DFT results

According to r²SCANh, Zn3TeS2 [Cc] has a magnetic moment of 0.00 μB per atom.
According to r²SCAN, RuZn5 [I4] has a magnetic moment of 0.00 μB per atom.
At the r²SCAN level, RhGa8 [C2/m] shows a magnetic moment of 0.00 μB per atom.
At the r²SCAN level, zinc phosphide (Zn3P2) [I-42d] shows a magnetic moment of 0.00 μB per atom.
According to r²SCAN, Al10C10Ca4Mg [P3m1] has a magnetic moment of 0.00 μB per atom.
According to r²SCAN+D4, CdCN2 [R-3m] has a magnetic moment of 0.00 μB per atom.
According to MS2, CuIrY [Imma] has a magnetic moment of 0.00 μB per atom.
At the r²SCAN level, MgO5Zr2 [Cmcm] shows a magnetic moment of 0.00 μB per atom.
At the r²SCAN level, CaZn2In2 [I4/mmm] shows a magnetic moment of 0.00 μB per atom.
At the r²SCAN level, CoCu14Ga5S20 [I-4] (remark: the magnetic order is undecided) shows a magnetic moment of 0.05 μB per atom.
According to GGA-PBEsol, Au3In2Pr [P-3m1] (remark: 4f moments left out) has a magnetic moment of 0.00 μB per atom.
According to r²SCAN, MoOs4Re3 [Pmm2] has a magnetic moment of 0.00 μB per atom.
According to r²SCAN+U, O8V2W [Pmmn] has a magnetic moment of 0.00 μB per atom.
According to r²SCAN, Ni3InGaGe [P-6m2] has a magnetic moment of 0.00 μB per atom.
At the r²SCAN level, Cs2HfTaON3 [Pbca] shows a magnetic moment of 0.00 μB per atom.
At the r²SCAN+rVV10 level, BCuS6Si2 [I-42d] shows a magnetic moment of 0.00 μB per atom.
At the r²SCAN level, Be2GeN2 [Cmc2_1] shows a magnetic moment of 0.00 μB per atom.
At the r²SCAN level, LiSiBS4 [I-4] shows a magnetic moment of 0.00 μB per atom.
According to r²SCAN, Al4RhRu [P4/mmm] has a magnetic moment of 0.00 μB per atom.
According to r²SCAN+rVV10, S6Sb4Se [P2] has a magnetic moment of 0.00 μB per atom.
At the r²SCAN level, BaPd3Sb5 [P6/mmm] shows a magnetic moment of 0.00 μB per atom.
At the r²SCAN+U level, MgO2V [I4_1/amd] shows a magnetic moment of 0.00 μB per atom.
According to r²SCAN, TaW5 [Cmmm] has a magnetic moment of 0.00 μB per atom.
At the r²SCAN level, Ge2S4Sc2Se [P-3m1] shows a magnetic moment of 0.00 μB per atom.
At the r²SCANh level, BeP [Pbca] shows a magnetic moment of 0.00 μB per atom.
According to r²SCAN, CIn2N4Y7 [P-3m1] has a magnetic moment of 0.00 μB per atom.
According to r²SCAN, Hf6MoN7 [R-3] has a magnetic moment of 0.00 μB per atom.
According to r²SCAN, YInN2 [P3m1] has a magnetic moment of 0.00 μB per atom.
At the r²SCAN level, As2Ca3O6 [R-3] shows a magnetic moment of 0.00 μB per atom.
At the r²SCAN level, ClF3H8N4Zn4 [Cm] shows a magnetic moment of 0.00 μB per atom.
According to r²SCAN, kagome FeSn [P6/mmm] has a magnetic moment of 1.20 μB per atom.
At the r²SCAN level, ordered ZnTe0.5S0.5 [I-42d] shows a magnetic moment of 0.00 μB per atom.